Computed values

According to r²SCAN ΔSCF, the complex formed by a lithium-for-zinc substitution and an oxygen-site vacancy in InGaZnO$_{4}$ [P2/m, monoclinic] (Ga and Zn ordered in rows, charge -1, on the O site with 1 Zn at 1.98 Å and 3 In at 2.15 to 2.17 Å, atom: In with 5 O at 2.22 to 2.27 Å, 2.0 Å from the defect) (remark: such values missed their lab check, which had only other elements) has an In 3d core-level shift relative to the same site in the perfect crystal of -0.57 eV, an In 3d core-level binding energy shift relative to the average over In sites in the perfect crystal of -0.55 eV, an initial-state contribution to the In 3d core-level shift relative to the same site in the perfect crystal of 0.01 eV and a screening contribution to the In 3d binding-energy shift with respect to the corresponding site in the pristine crystal of -0.58 eV. At the RPBE//r²SCAN+rVV10 level, the reaction SiH3CH3(g) → SiH2CH3* + H* (dissociative adsorption) at two bonded surface atoms (bare Ge and bare Ge) on H-covered Ge(110) surface, apart from the reacting sites (surface supercell of 1.36 nm²) (remark: not checked against measurements) shows a reactant adsorption energy (negative if bound) of 0.18 eV and an overall reaction energy, from the separated reactants to the product of -0.73 eV. According to rev-vdW-DF2, the transition state for diffusion of O into the Si-terminated tetragonal MoSi2(112) surface (between the most favorable site in the first 2.15 Å below the surface and the most favorable one 2.15–4.3 Å down, 1.2 O atoms/nm²) has a maximal displacement magnitude among host atoms of 0.60 Å and a host-lattice distortion energy E$_{dist}$ of 1.46 eV. According to LAK on r²SCAN geometries, an O atom (bonded to 1 In, 1 Ga and 2 Zn; 3.05 Å from the defect) at interstitial H (charge -1; as H on metal; nearest metals Zn at 1.7 Å, Zn at 1.7 Å, In at 2.8 Å, Ga at 3.0 Å and Zn at 3.4 Å) in a-In–Ga–Zn–O with cation ratio In:Ga:Zn = 1:1:4 (remark: such values missed their lab check; a learned potential made the glass; usually not the lowest form at this charge) has a NQCC C_Q for ¹⁷O of 1.78 MHz. According to r²SCAN+rVV10 on rescaled rev-vdW-DF2 geometries, a single S dopant replacing a host atom 1.2 Å under the Cu(110) surface (optimized geometry has S off its nominal site) (remark: the same calculation in rev-vdW-DF2 missed its lab check on pure metals) has a substitution energy ΔE$_{sub}$ (S reservoir: H$_{2}$S gas minus H$_{2}$, Cu reservoir: solid Cu) of -1.33 eV and a segregation energy E$_{seg}$ with respect to the same type of site at a depth of 3.7 Å (negative if this site is favoured) of -2.10 eV. According to r²SCAN+rVV10, Si(111), with one Cl on each top Si atom, after adsorbing 1.7 Cl per nm² (1.15 nm² cell) (remark: a rebuilt layer, which a real surface needn't reach) has a total number of ruptured back bonds in the cell of 1. At the DFT (r2SCAN) level, an O atom (bonded to 3 Ga; 3.91 Å from the defect) at an O vacancy holding one H (charge +1; as H on metal; the missing O was bonded to 4 Ga; nearest metals Ga at 1.8 Å, Ga at 2.1 Å, Ga at 2.2 Å, Ga at 2.3 Å and Ga at 3.4 Å) in Ga$_{2}$O$_{3}$ in the amorphous phase (remark: not checked against measurements; a learned potential made the glass; without the cell's charged background, about 0.2 eV higher per unit of positive charge; with the core hole its sign may differ) shows an O 1s XPS binding energy shift (initial-state approximation) referenced to the mean of all O sites in the defect-free film of 0.85 eV and a change in the atom's initial-state O 1s binding energy on introducing the defect of 0.33 eV. According to LC-ωPBE-D3(BJ)/SMD//B3LYP-D4, the neutral hydrolysis of the Si–H bond of SiGe in aqueous media (cluster model: SiH(GeH$_{3}$)$_{2}$–H) (neat H₂O, direct path not via an adduct, 3 added explicit H₂O) (remark: this method missed its lab check) has an overall free-energy barrier ΔG‡ (25 °C, largest climb from the reactants or any earlier minimum) of 131.1 kJ/mol and a log10 of the reaction rate per bond in 1/s from the Eyring equation for pure water at 25 °C of -10.2.